- (0001) surface of β-Si₃N₄ bearing 6.0 NH₂ and 6.0 NH per square nanometer, gain peak (mostly the twist of NH2 bonded to two Si) in the infrared difference spectrum (after less before, reacting groups only, field normal to the surface, 20 cm-1 line width) of the step N-H* + MoCl5 → N-MoCl4* + HCl, cell area 1.5 nm²: r2SCAN+rVV10 (remark: not checked against measurements; the product may have lower forms) IR intensity gain per cell, expressed as a single line of equal peak height 73 km/mol
- clean (2 × 1) Si(001) surface, gain peak (mostly the Si-H stretch of SiH bonded to three Si) in the infrared difference spectrum (after less before, reacting groups only, field normal to the surface, 20 cm-1 line width) of the step SiHCl3(g) → SiCl3* + H* (at the two atoms of one dimer (bare Si and bare Si)), cell area 2.4 nm²: r2SCAN+rVV10 (remark: not checked against measurements; this method's intensities are noisy on Si and Ge, and weak ones by twofold or more; the product may have lower forms) IR intensity gain per cell, expressed as a single line of equal peak height 8.0 km/mol